DFT results

According to r²SCAN, N-decorated O vacancy near the interface of amorphous Al2O3 on amorphous In3GaZn2O8 (2.6 Å deep in a-In3GaZn2O8, measured from interface 1) (remark: one site in one model; the glass itself may hold the carrier; includes a wider rearrangement of the stack; the same calculation in HSE06 missed its lab check) has a transition level above valence band of amorphous In3GaZn2O8 (+3/+2) of 0.41 eV, a transition level above valence band of amorphous In3GaZn2O8 (+2/0) of 0.59 eV and a transition level above valence band of amorphous In3GaZn2O8 (+2/-1) of 0.65 eV.
According to HSE, vacant O site near the boundary between non-crystalline HfO2 and non-crystalline In3GaZn2O8 (0.5 Å deep in a-In3GaZn2O8, measured from interface 1) (remark: one site in one model; a metastable level; this method missed its lab check) has a transition level above valence band of amorphous In3GaZn2O8 (+1/0) of 1.15 eV.